Calculated properties

| compound | symmetry | measured | functional | density ρ [g/cm3] | avg. NN distance rNN [angstrom] | lattice parameter a [angstrom] | average nearest-neighbor distance at the 6-coordinate Sn site [angstrom] |
|---|---|---|---|---|---|---|---|
| SnO (tin monoxide) | Fm3̄m, No. 225 | SnO (tetragonal, P4/nmm): density = 6.446 g/cm³ (273 K) | PBE | 6.672 | 2.559 | 5.118 | 2.559 |